DFT results

| Compound | Symmetry | System | Theory | D(E) averaged from about 0.4 eV below to about 0.4 eV above EF [states/eV per atom] |
|---|---|---|---|---|
| trigonal Ga2 Ge1 Rh2 | No. 164 | - | r2SCAN+SOC | 0.481 |
| tetragonal Ca2 Ni3 P4 | No. 115 | v_Ca⁰, supercell of 36 atoms | GGA-PBEsol | 0.539 |